Simulation summary

A Zn atom (bonded to 4 O; 3.56 Å from the defect) at an O vacancy holding two H (charge +2; as one H on metal and a hydroxyl; the missing O was bonded to 1 In, 1 Ga and 1 Zn; nearest metals Zn at 1.9 Å, In at 2.1 Å, Ga at 2.7 Å, Zn at 3.4 Å and Zn at 3.4 Å) in InGaZnO₄ (amorphous, low density, 5.53 g/cm³) was studied in HSE06 on r²SCAN geometries (remark: such values missed their lab check; a learned potential made the glass), where its quadrupole coupling C_Q of ⁶⁷Zn equals 28.8 MHz. Within optB88-vdW//rev-vdW-DF2, Pt(acac) adsorbed on Si-terminated PtSi(011) (axes b < a < c) (acac: acetylacetonate) (remark: the same calculation in rev-vdW-DF2 missed its lab check) is found to have a formation energy (against Pt(s), CH4(g), H2O(g) and H2(g)) of 3.27 eV. one rhenium atom on an unsupported 1H-phase WS₂ monolayer with one sulfur vacancy on the upper side (as-landed position, atom supplied from below) was studied in r²SCAN+rVV10, where its Bader charge of Re equals 0.48 e, its Hirshfeld moment of Re equals 0.43 μB, its net spin moment equals 1 μB, its shortest Re-S distance equals 2.25 Å and its shortest Re-W distance equals 2.29 Å. the decomposition CH₂C(CH₂)NH* → CH₂C(CH₂)N* + H* over Ni-terminated δ-Ni₂Si(100), indexed with b < a < c was studied in harmonic transition-state theory on RPBE//rev-vdW-DF2, where its log10 of the forward rate constant in s⁻¹ (200 °C) equals 0.8, its log10 of the forward rate constant in s⁻¹ (300 °C) equals 2.9, its log10 of the forward rate constant in s⁻¹ (400 °C) equals 4.4 and its log10 of the backward rate constant in s⁻¹ (300 °C, per site at unit coverages) equals 4.6.